## InSb-I, Zr_In
HSE results
remark: further charges may be stable
charge-state transition level (0/+) referenced to the VBM: 0.36 eV
donor ionization energy (0/+): 0.00 eV

## ordered Hf₀.₅Ti₀.₅O₂ (010) surface [P2/c], terminated by 2 O over Ti
r²SCAN results
surface energy γ: 2.03 J/m2

## Ag₂TeO₃ [P2₁/c], V_Ag, Wyck. 4e, frac. coords [0.26, 0.75, 0.89]
HSE results
remark: further charges may be stable
acceptor ionization energy (-/0): 0.31 eV
charge-state transition level (-/0) under the CBM: 2.80 eV

## ordered K₁.₂₅Na₀.₇₅MoO₄ [P1], Hᵢ
r²SCAN with HSE06 band edges results
ZPL position for hole capture by a center of charge -1: 4.25 eV
reorganisation energy λ for hole capture by a centre of charge -1: 2.35 eV
vertical emission energy for radiative hole capture by the -1 state: 1.90 eV
free-to-bound emission linewidth at room temperature (hole capture in charge state -1): 0.87 eV

## La2MoO6 [I41/acd], interstitial O
r²SCAN with HSE06 band edges results
number of unpaired electrons in the +2 charge state: 0.00
number of unpaired electrons in the +1 charge state: 1
number of unpaired electrons in the 0 charge state: 0.00
number of unpaired electrons in the -2 charge state: 0.00

## GeAt₄O₁₂ [P-1]
r²SCAN results
formation energy: -0.54 eV atom⁻¹

## ordered CdSn₀.₅Ge₀.₅P₂ (110) surface [I-4], terminated by P over CdSn, from the bulk band edges
HSE results
ionization potential (IP): 5.51 eV

## zinc-blende ZnS [F-43m], Zn on S's site
HSE results
ZPL position for hole capture by a center of charge +1: 1.91 eV
reorganisation energy λ for hole capture by a centre of charge +1: 0.64 eV
average vibrational quantum for hole capture by a center of charge +1: 23 meV
lower-bound estimate of the Huang–Rhys parameter S for hole trapping in charge state +1: 27.9
classical hole capture barrier (q = +1): 0.64 eV
vertical emission energy for radiative hole capture by the +1 state: 1.28 eV

## MnLaTeO₆ (011) surface [C2/c], terminated by 2 O over 2 O and MnTe, from the bulk band edges
r²SCAN+U results
ionization potential (IP): 5.88 eV

## In2TeSe4 [I4/m], self-trapped electron
r²SCAN+rVV10 results
remark: no self-trapped carrier was found
energy gain of the trapped state over the delocalized state: 0.00 eV

## Ga₂CaSe₄ [I422], Ca_Ga, in the growth regime where the defect forms most readily
r²SCAN+rVV10 with HSE06 band edges results
remark: further charges may be stable
energy of defect formation with the Fermi level at the gap centre: 1.55 eV

## La2BiO2 [I4/mmm], dilute Al solute
r²SCAN results
remark: it replaces La
enthalpy of solution at saturation: 1.01 eV
solute-induced volume change: -14.9 Å³ per solute atom

## Ca₃Ge₀.₇₆₂Sn₀.₂₃₈O [Pm-3m], random solid solution
r²SCAN results
average volume per atom: 21.2 Å3/atom

## LiSbF₆ [R-3], Liᵢ, in the growth regime where the defect forms most readily
r²SCAN with HSE06 band edges results
remark: further charges may be stable
defect formation energy at the valence band maximum (q = +1): -4.74 eV
defect formation energy at the valence band maximum (q = 0): 1.73 eV

## GaCaLiN₂ (102) surface [P2₁/c], terminated by LiGa over N, from the bulk band edges
HSE results
ionization potential (IP): 3.77 eV

## Ta₂Bi₄O₁₁ (001) surface [P-1], terminated by a half-occupied layer of O over O, from the bulk band edges
r²SCAN results
ionization potential (IP): 6.91 eV